{"compound": "a-Al₂O₃ slab with 7.2 surface OH per nm²", "system": "reaction [C6H6N]* + WF6 → F* + [C6H6N]WF5 at a full inhibitor layer of aniline (bound by aniline + OH* → C6H6N* + H2O; 4.5 per nm²), less one molecule per cell,, 1.11 nm² periodic slab model", "method": "optB88-vdW//r2SCAN+rVV10", "remark": "not checked against measurements; from a constrained structure, not a true saddle; one patch of a glass that a learned potential made; the slab has a lower form", "transition-state energy referenced to the reactants at infinite separation [eV]": 0.57, "Ea from the adsorbed state [eV]": 1.40}
{"compound": "clean Ru(0001)", "system": "reaction [C6H5N]H* + Ta(NMe2)5 → [C6H5N]Ta(NMe2)4* + HNMe2 (Ta(NMe2)5 = pentakis(dimethylamido)tantalum) at a full inhibitor layer of aniline (bound by aniline → C6H6N* + ½ H2; 1.9 per nm²), 1.57 nm² periodic slab model", "method": "rev-vdW-DF2//r2SCAN+rVV10", "remark": "not checked against measurements", "transition-state energy referenced to the reactants at infinite separation [eV]": 0.28, "Ea from the adsorbed state [eV]": 1.19, "ΔE, separated reactants → adsorbed products [eV]": -0.33, "ΔEr for non-interacting reactants going to non-interacting products [eV]": -0.22}
{"compound": "amorphous SiO2 with 4.1 OH per nm²", "system": "reaction [C11H19O2]* + MoCl5 → Cl* + [C11H19O2]MoCl4* at a full inhibitor layer of 2,2,6,6-tetramethyl-3,5-heptanedione (enol) (bound by Hthd + OH* → C11H19O2* + H2O; 1.4 per nm²), less one molecule per cell,, 1.45 nm² cell", "method": "rev-vdW-DF2//r2SCAN+rVV10", "remark": "not checked against measurements; from a constrained structure, not a true saddle; one patch of a glass that a learned potential made; the slab has a lower form", "transition-state energy referenced to the reactants at infinite separation [eV]": 2.93, "Ea from the adsorbed state [eV]": 4.02}
{"compound": "hydroxylated monoclinic ZrO2(-111), with 4.5 bridging OH per nm²", "system": "reaction butanal → C4H7O* + H* (as an enolate), 1.33 nm² cell", "method": "r2SCAN+rVV10", "remark": "this method missed its lab check on barriers", "transition-state energy referenced to the reactants at infinite separation [eV]": -0.67}
{"compound": "a-HfO₂ slab with 6.7 surface OH per nm²", "system": "reaction [C6H6N]* + Hf(OtBu)4 → OtBu* + [C6H6N]Hf(OtBu)3 (Hf(OtBu)4 = tetrakis(tert-butoxo)hafnium) at a full inhibitor layer of aniline (bound by aniline + OH* → C6H6N* + H2O; 4.2 per nm²), less one molecule per cell,, 1.19 nm² periodic slab model", "method": "HSE06-D3(BJ)//r2SCAN+rVV10", "remark": "not checked against measurements; an unconfirmed saddle; one patch of a glass that a learned potential made", "transition-state energy referenced to the reactants at infinite separation [eV]": 0.94}
{"compound": "β-Si₃N₄(0001) slab capped with 6.0 NH₂/nm² and 6.0 NH/nm²", "system": "etch step (*N)2SnF2 + HCl(g) → (*N)SnClF2 + *NH (HCl breaking the Sn-N back bond; once the site has reacted with 1 HF; Sn in place of the reacting Si atom; the site also has a dative bond to *NH2), lateral cell size: 1.50 nm²", "method": "RPBE//r2SCAN+rVV10", "remark": "r2SCAN+rVV10 missed its lab check on barriers; a higher saddle may lie on the way", "ΔE‡ measured from the separated reactants [eV]": 2.95, "energy barrier for the reverse reaction, starting from an intermediate [eV]": 2.86}
{"compound": "clean Mo(110)", "system": "reaction MoCp2H2 → C10H11Mo* + H* (by C-H scission; MoCp2H2 = bis(cyclopentadienyl)dihydridomolybdenum), 1.12 nm² periodic slab model", "method": "r2SCAN+rVV10", "remark": "this method missed its lab check on barriers", "transition-state energy referenced to the reactants at infinite separation [eV]": -3.10}
{"compound": "clean W(110)", "system": "reaction AlMe2(OiPr) → AlC4H10O* + CH3* (AlMe2(OiPr) = isopropoxodimethylaluminium) at a full inhibitor layer of aniline (bound by aniline → C6H6N* + ½ H2; 2.0 per nm²), 1.48 nm² periodic slab model", "method": "rev-vdW-DF2//r2SCAN+rVV10", "remark": "not checked against measurements; a higher saddle may lie on the way", "transition-state energy referenced to the reactants at infinite separation [eV]": -1.27, "Ea from the adsorbed state [eV]": 0.13, "shift of the transition-state energy by the inhibitor, inhibited less uninhibited surface, each at its best site [eV]": 1.28}
{"compound": "clean TiN(100) surface", "system": "reaction MoO2Cl2 → MoO2Cl* + Cl* at a full inhibitor layer of aniline (bound by aniline → C6H6N* + ½ H2; 4.5 per nm²), less one molecule per cell,, 1.78 nm² periodic slab model", "method": "optB88-vdW//r2SCAN+rVV10", "remark": "not checked against measurements", "transition-state energy referenced to the reactants at infinite separation [eV]": -3.03, "Ea from the adsorbed state [eV]": 0.69, "shift of the transition-state energy by the inhibitor, inhibited less uninhibited surface, each at its best site [eV]": 0.45, "ΔE, separated reactants → adsorbed products [eV]": -3.03}
{"compound": "clean Cu(111)", "system": "reaction Ru(tmm)(CO)3 → Ru(tmm)(CO)2* + CO* (Ru(tmm)(CO)3 = tricarbonyl(trimethylenemethane)ruthenium) at a full inhibitor layer of aniline (bound by aniline → C6H6N* + ½ H2; 5.4 per nm²), 1.48 nm² periodic slab model", "method": "r2SCAN+rVV10", "remark": "not checked against measurements; a higher saddle may lie on the way; a surface atom is drawn up, over an unknown barrier; an unconfirmed saddle", "transition-state energy referenced to the reactants at infinite separation [eV]": 2.06, "Ea from the adsorbed state [eV]": 2.43, "shift of the transition-state energy by the inhibitor, inhibited less uninhibited surface, each at its best site [eV]": 2.82}